formula  symmetry  case  functional  largest local spin magnetic moment μ_spin [Bohr magnetons]
triclinic Si6CN7  P1, no. 1  closely spaced impurity pair  PW91  0.657
triclinic LiCuPO4  P-1, no. 2  F-on-O substitution (F_{O}) (site 3 of 8), 1 out of 16  DFT-PBE  0.564